DFT results

Formula	Theory	Result
single F-for-S substitution in a freestanding 2H-WS2 monolayer strained in plane to εxx = εyy = +4%	dielectric-dependent range-separated hybrid r²SCAN	stable charge state at midgap Fermi level 0.00 e; highest stable charge state 1 e; most negative stable charge state 0.00 e
W-site Mn next to a Se-site O in an unsupported 2H-WSe2 monolayer	r²SCAN+rVV10	stable charge state at midgap Fermi level 0.00 e